Simulation summary

We ran HSE06 ΔSCF on r²SCAN+rVV10 geometries on a Cl atom (bonded to Si; accepting 2 H bonds from O; Cl-Si 2.25 Å) of intact adsorbed SiH2Cl2 on hydroxylated MgO(111), with 13.1 bridging OH per nm² (coverage 1.09 per nm²) (remark: its lab check passed, but had no case like this; at best metastable, as a reacted form is lower; a bond of the surface opens) and found that its EB(Cl 2p3/2) (adsorbate-free surface E_vac = 0, calibrated to one experimental line) is 201.49 eV.

When Zr-O bond scission in ZrF3-OSi(OH)3 (Zr silicate cluster model) by aqueous HF in the presence of H3O⁺ (extra explicit H2O: 3, etchant: 1 mol/L, preassociated, pathway: metal binds incoming ligand first) is calculated with PBE0-D3(BJ)/SMD//B3LYP-D4 (remark: this method missed its lab check; in ωB97M-V/SMD it lies below a neighboring minimum, so is no barrier from that side; includes the metal's uptake of water; the metal may hold too few waters; forms with a further bridge, which can be much lower, were left out), the Gibbs energy ΔG of transition state 2 (transfer of hydrogen) relative to the infinitely separated reactants at 25 °C is -3.3 kJ/mol.